DFT results

HfRe2 (P63/mmc, #194), r2SCAN structure
functional: LAK
ρλ along the a axis at constant λ: 13.3 ×10⁻¹⁶ Ω m²
ρ₀λ product along c (constant mean free path approximation): 10.5 ×10⁻¹⁶ Ω m²
ρλ product (constant mean free path, from the direction-averaged conductivity): 12.2 ×10⁻¹⁶ Ω m²